DFT results

Task: estimate the r2SCAN ΔSCF on r2SCAN+rVV10 geometries result for an N atom (in C6H18HfN3; bonded to 2 C and Hf) of the adsorbed product of the step Hf(NMe2)4 → Hf(NMe2)3* + NMe2* on bare (110)-oriented molybdenum surface (adsorbed at a surface density of 0.89 × 10¹⁴ per cm²) (remark: its lab check passed, but had no case like this; the product may have lower forms; the hole is probably overscreened in this small cell; a charge-transfer final state, so the main line may lie higher).
Answer: core-level N 1s binding energy (from the Fermi level, calibrated to one measured line) 398.21 eV

Q: What does PBEsol ΔSCF on r2SCAN+rVV10 geometries give for an N atom (bonded to 2 C and Si, and to Si of the surface; one of 2 alike) of intact adsorbed SiH(NMe2)3 on bare Si(100) in the p(2×2) buckled-dimer reconstruction (adsorbed at a surface density of 0.85 × 10¹⁴ per cm²) (remark: its lab check passed, but had no case like this; at best metastable, as a reacted form is lower)?
A: The core-level N 1s binding energy (from the vacuum level of the adsorbate-free surface, calibrated to one measured line) is 405.90 eV.

Q: What does PBEsol ΔSCF on r2SCAN+rVV10 geometries give for an N atom (bonded to 2 Si and 3 Ti of the surface) of reacted NF3 (split into N (on Si and Ti), F (on Si) and 2 × F (on Ti)) on bare C54-phase TiSi₂(001) (adsorbed at a surface density of 0.64 × 10¹⁴ per cm²) (remark: its lab check passed, but had no case like this; the thin slab distorts; the surface is metastable, as it has a lower form; other products may be lower)?
A: The core-level N 1s binding energy (from the Fermi level, calibrated to one measured line) is 397.69 eV.

Q: What does PBEsol ΔSCF on r2SCAN+rVV10 geometries give for a surface N atom (bonded to 2 H and Si, and to Si of the adsorbate; donating an H bond to N; 0.1 Å above the adsorbate-free surface's top heavy atom) beside intact adsorbed Si2Cl6 on amorphous Si₃N₄ with areal densities of 4.3 × 10¹⁴ NH₂/cm² and 4.3 × 10¹⁴ NH/cm² (adsorbed at a surface density of 0.86 × 10¹⁴ per cm²) (remark: its lab check passed, but had no case like this; one small patch, and a learned potential made the glass; the surface is metastable, as it has a lower form)?
A: The core-level N 1s binding energy (from the vacuum level of the adsorbate-free surface, calibrated to one measured line) is 404.03 eV and the core-level N 1s binding-energy shift (relative to the substrate's own line) is 2.87 eV.

Q: What does r2SCAN ΔSCF on r2SCAN+rVV10 geometries give for an N atom (in a molecule with no bond to the surface; bonded to H, C and N; donating an H bond to O) of intact adsorbed 1,2,4-triazole on a-SiO₂ (4.1 Si-CH₃/nm²) (adsorbed at a surface density of 0.69 × 10¹⁴ per cm²) (remark: its lab check passed, but had no case like this; one small patch, and a learned potential made the glass)?
A: The core-level N 1s binding energy (from the vacuum level of the adsorbate-free surface, calibrated to one measured line) is 405.75 eV.

Q: What does HSE06 ΔSCF on r2SCAN+rVV10 geometries give for a surface N atom (bonded to 3 H and Al; donating 2 H bonds to N, donating an H bond to O; 0.1 Å below the adsorbate-free surface's top heavy atom) beside reacted HCOOH (split into CHO2 (with no bond to the surface) and H (on N)) on AlN(0001), with NH2 on three in four of the top Al atoms and NH3 on the rest (coverage 1.00 per nm²) (remark: its lab check passed, but had no case like this; the slab has an unscreened polarization field; the slab's own field lowers the top's lines by roughly 0.55 eV against the substrate's; other products may be lower)?
A: The core-level N 1s binding energy (from the vacuum level of the adsorbate-free surface, calibrated to one measured line) is 403.10 eV and the core-level N 1s binding-energy shift (relative to the substrate's own line) is 2.34 eV.

Task: estimate the HSE06 ΔSCF on r2SCAN+rVV10 geometries result for an N atom (in C6H18HfN3O3; bonded to 2 C and Hf) of the adsorbed product of the step O-Hf(NMe2)3* + O3 → O-Hf(NMe2)2(NMeCH2-OOOH)* (earlier: Hf(NMe2)4 binds at O-H and loses NMe2 as HNMe2) on hydroxylated (1̄11) surface of monoclinic HfO₂ with 2.3 terminal and 2.3 bridging OH groups per nm² (adsorbed at a surface density of 0.76 × 10¹⁴ per cm²) (remark: its lab check passed, but had no case like this; the product may have lower forms).
Answer: core-level N 1s binding energy (from the vacuum level of the adsorbate-free surface, calibrated to one measured line) 402.42 eV

Q: What does PBEsol ΔSCF on r2SCAN+rVV10 geometries give for an N atom (bonded to N) of intact adsorbed N2 on clean TiN(100) (adsorbed at a surface density of 0.86 × 10¹⁴ per cm²) (remark: its lab check passed, but had no case like this)?
A: The core-level N 1s binding energy (from the Fermi level, calibrated to one measured line) is 399.53 eV and the core-level N 1s binding-energy shift (relative to the substrate's own line) is 2.10 eV.

Task: estimate the RPBE ΔSCF on r2SCAN+rVV10 geometries result for an N atom (in C8H24N4Ta; bonded to 2 C and Ta) of the adsorbed product of the step Ta(NMe2)5 → Ta(NMe2)4* + NMe2* on bare (0001)-oriented ruthenium surface (adsorbed at a surface density of 0.99 × 10¹⁴ per cm²) (remark: its lab check passed, but had no case like this; the product may have lower forms; the hole is probably overscreened in this small cell; a charge-transfer final state, so the main line may lie higher).
Answer: core-level N 1s binding energy (from the Fermi level, calibrated to one measured line) 398.20 eV

Q: What does RPBE ΔSCF on r2SCAN+rVV10 geometries give for an N atom (in C6H18N3Ti; bonded to 2 C and Ti; one of 3 alike) of the adsorbed product of the step Ti(NMe2)4 → Ti(NMe2)3* + NMe2* on bare (111)-oriented copper surface (adsorbed at a surface density of 1.14 × 10¹⁴ per cm²) (remark: its lab check passed, but had no case like this; the product may have lower forms)?
A: The core-level N 1s binding energy (from the Fermi level, calibrated to one measured line) is 398.08 eV.

Task: estimate the r2SCAN ΔSCF on r2SCAN+rVV10 geometries result for an N atom (in N2; bonded to N) of reacted N2O (split into N2 (on Ir) and O (on Ir)) on (2×2) phase of fcc-site O on Ir(111) at 1/4 ML coverage (adsorbed at a surface density of 0.98 × 10¹⁴ per cm²) (remark: other products may be lower).
Answer: core-level N 1s binding energy (from the Fermi level, calibrated to one measured line) 399.00 eV

Task: estimate the RPBE ΔSCF on r2SCAN+rVV10 geometries result for an N atom (bonded to 2 C and Sn) of intact adsorbed Sn(NMe2)4 on bare CoSi2(111), ending in a Si-Co-Si trilayer (coverage 0.91 per nm²) (remark: its lab check passed, but had no case like this; partly dissociated, with a bond stretched by over 18%; at best metastable, as a reacted form is lower; the hole is probably overscreened in this small cell; a charge-transfer final state, so the main line may lie higher).
Answer: core-level N 1s binding energy (from the Fermi level, calibrated to one measured line) 398.18 eV

Task: estimate the RPBE ΔSCF on r2SCAN+rVV10 geometries result for an N atom (bonded to O, and to Si and Ni of the surface) of intact adsorbed NO on bare NiSi(010), in the setting Pnma, whose b is the shortest axis (coverage 0.89 per nm²) (remark: its lab check passed, but had no case like this; the thin slab distorts; the surface is metastable, as it has a lower form; at best metastable, as a reacted form is lower).
Answer: core-level N 1s binding energy (from the Fermi level, calibrated to one measured line) 397.95 eV

Task: estimate the PBEsol ΔSCF on r2SCAN+rVV10 geometries result for an N atom (bonded to 3 Rh of the surface) of adsorbed atomic N on bare (111)-oriented rhodium surface (adsorbed at a surface density of 1.01 × 10¹⁴ per cm²).
Answer: core-level N 1s binding energy (from the Fermi level, calibrated to one measured line) 397.67 eV

Q: What does PBEsol ΔSCF on r2SCAN+rVV10 geometries give for an N atom (bonded to N) of intact adsorbed N2 on bare RuAl(110) (coverage 1.00 per nm²) (remark: its lab check passed, but had no case like this)?
A: The core-level N 1s binding energy (from the Fermi level, calibrated to one measured line) is 398.62 eV.

Q: What does LAK ΔSCF on r2SCAN geometries give for an N atom (bonded to 5 Ta at 2.18 to 2.29 Å; in the electrode's outer plane) in a stack of non-crystalline Al₂O₃ confined between the (001) faces of two TaN electrodes (remark: atoms' shifts narrowly missed their lab check; one small model of the interface; the stack has a lower, rebuilt form)?
A: The core-level N 1s binding energy (from the Fermi level, calibrated to one measured line) is 397.54 eV and the core-level N 1s binding-energy shift (relative to the mean line inside the electrode) is -0.42 eV.

Task: estimate the PBEsol ΔSCF on r2SCAN+rVV10 geometries result for an N atom (bonded to 2 C and Hf; accepting an H bond from O; one of 2 alike) of intact adsorbed Hf(NMe2)4 on amorphous InGaZnO4 with 6.9 OH per nm² (coverage 0.86 per nm²) (remark: its lab check passed, but had no case like this; one small patch, and a learned potential made the glass; the surface is metastable, as it has a lower form).
Answer: core-level N 1s binding energy (from the vacuum level of the adsorbate-free surface, calibrated to one measured line) 402.65 eV

Q: What does PBEsol ΔSCF on r2SCAN+rVV10 geometries give for an N atom (bonded to H and 2 C, and to Al of the surface) of intact adsorbed HNMe2 on amorphous Al2O3 with 7.2 OH per nm² (coverage 0.90 per nm²) (remark: one small patch, and a learned potential made the glass; the surface is metastable, as it has a lower form)?
A: The core-level N 1s binding energy (from the vacuum level of the adsorbate-free surface, calibrated to one measured line) is 405.92 eV.

Q: What does PBEsol ΔSCF on r2SCAN+rVV10 geometries give for a surface N atom (bonded to 4 Ta, and to Si of the adsorbate; 0.4 Å above the adsorbate-free surface's top heavy atom) beside reacted SiMe3(NMe2) (split into C3H9Si (on N) and C2H6N (on Ta)) on clean cubic TaN(100) in a distorted geometry (adsorbed at a surface density of 0.65 × 10¹⁴ per cm²) (remark: its lab check passed, but had no case like this; the thin slab distorts; the surface is metastable, as it has a lower form; the slab is probably too thin, so it may be 0.4 eV off; other products may be lower)?
A: The core-level N 1s binding energy (from the Fermi level, calibrated to one measured line) is 398.24 eV and the core-level N 1s binding-energy shift (relative to the substrate's own line) is -0.39 eV.